[DFT-PBE] HfSnSe4 in I41/a, (001) surface, 3.4 Å film: workfunction = 6.0 eV
[DFT-r2SCAN] IrPt in Pmmn, (010) surface, 7.7 Å film: workfunction = 5.6 eV